crystal; space group; method; result
ErScO2Se; P21/m; DFT-r2SCAN; "hole effective mass along b 0.29 m₀; hole effective mass at 15° from the c* axis 2.0 m₀; m_h at 15° to [100] 10 m₀"
K₂Ga₂O(PO₄)₂; P1̄; DFT-r2SCAN; "effective hole mass at 22 degrees from the direction perpendicular to the a–c plane 4.2 m₀; m* of holes at 22° from the normal to (100) 7.3 m₀; m_h* at 13° from [111̄] 15 m₀"
LaBiV2O8; I-4m2; DFT-r2SCAN; "m_h* (ab plane) 2.8 m₀; effective hole mass along the crystallographic c axis 1.1 m₀"
YCuS2; P-421m; DFT-r2SCAN; "m_h* (ab plane) 1.7 m₀; effective hole mass along the crystallographic c axis 0.92 m₀"
SrCaSn₂Te₄; P2/m; r²SCAN+rVV10; "m_h at 5° to [100] 0.29 m₀; hole effective mass along b 0.31 m₀; hole effective mass at 5° from the c* axis 0.39 m₀"
CaHfO₃ (calcium hafnate); I4/mcm; DFT-r2SCAN; m_h* (ab plane) 0.77 m₀
(NH4)4(HTeOF3)(HTeSO5F3)(SO4); P1; r²SCAN+rVV10; "m_h* at 7° from [11̄1̄] 20 m₀; m_h* at 14° from [11̄1] 31 m₀"
LiSrTeBr; R3̄m; r²SCAN+rVV10; m_h* (ab plane) 0.98 m₀